| Compound | Symmetry | Case | Functional | E<sub>vac</sub> − E<sub>F</sub> [eV] |
|---|---|---|---|---|
| Nb2NiSi2 | C2/m | (31-1) surface, no spin | r2SCAN | 4.49 |
| (001) orthorhombic Rh<sub>4</sub>ScSi<sub>2</sub> surface | Pnma | - | r2SCAN | 4.57 |